{"formula": "wurtzite gallium nitride", "sg": "P6₃mc, no. 186", "case": "Ca_Ga–Sc_Ga, charge +1, spin 1, about Cs symmetry, nucleus: Ga with 4 N at 1.91 to 1.99 Å, 1.99 Å from the atom with the most spin, mean of 2 alike", "xc": "PBEsol on HSE06 geometries", "remark": "the isotropic part lacks core polarization", "A_iso(⁶⁹Ga) [MHz]": -28.6, "⁶⁹Ga anisotropic hyperfine parameter b (A∥ = a + 2b) [MHz]": 0.80}